Computed values

With HSE06 (VASP, on relaxed structures), we obtain for Si hopping along O-Si⁴⁺-O at a Si(111)/SiO2 interface, model A (around 16: Si-O-Si 139° and 152°) a formation energy (reference: atom in c-Si) of 4.23 eV, an energy difference for the hop (final minus initial) of 0.630 eV and a migration energy barrier of 2.55 eV. With HSE06 (VASP, on relaxed structures, mesh: 1, repeats: 2x2x1, spin orbit: False), we obtain for arsenic diffusing across Si³⁺–O–Si⁴⁺ bridge 1 (∠Si–O–Si = 115°) in amorphous SiO2 containing an oxygen vacancy and strained by -0.1% a formation energy (reference: atom in c-Si) of 2.51 eV.